Simulation summary

crystal, symmetry, system, theory, result
trigonal MgZn2Se3, P-3m1, -, WC, DOS near EF (about ±0.4 eV) 0.282 states/eV per atom
V4CoNi3Si4, Pmm2, -, DFT-LDA, DOS near EF (about ±0.4 eV) 0.671 states/eV per atom
trigonal Ta3VC2P2, P-3m1, -, DFT-LDA, DOS near EF (about ±0.4 eV) 0.378 states/eV per atom
orthorhombic tin (Sn), Cmcm, "+3% biaxial strain parallel to (001), zero out-of-plane strain", DFT (PBEsol), DOS near EF (about ±0.4 eV) 0.152 states/eV per atom; total energy per atom referenced to zero strain 18.39 meV atom⁻¹; average in-plane stress (tensile positive) 2.408 GPa
cubic Mo4GaTe4Se4, F-43m, (001) in-plane biaxial strain of +0.75%, r2SCAN meta-GGA, DOS near EF (about ±0.4 eV) 0.464 states/eV per atom; degree of spin polarisation around EF -21.07 %; maximum spin magnetic moment on a single atom 0.231 Bohr magnetons
monoclinic Au9Zn2, C2/m, -, HSE06 hybrid DFT, DOS near EF (about ±0.4 eV) 0.234 states/eV per atom
Pt2NiAgAl8, P2/m, -, DFT (PBEsol), DOS near EF (about ±0.4 eV) 0.347 states/eV per atom
orthorhombic HfTa2Ir3Zn6, Cmm2, -, mTASK, DOS near EF (about ±0.4 eV) 0.385 states/eV per atom
orthorhombic PtAg, Pmmn, -, r2SCAN meta-GGA, DOS near EF (about ±0.4 eV) 0.407 states/eV per atom
Ni2PdAuSn2, P4/nmm, -, rMS-RPBEl, DOS near EF (about ±0.4 eV) 0.582 states/eV per atom
trigonal ZrTiVN3, P3m1, -, optB86b-vdW, DOS near EF (about ±0.4 eV) 0.579 states/eV per atom
TaW3S5Se3, Cm, +2% biaxial strain in the (100) plane, GFN1-xTB (tight binding), DOS near EF (about ±0.4 eV) 0.416 states/eV per atom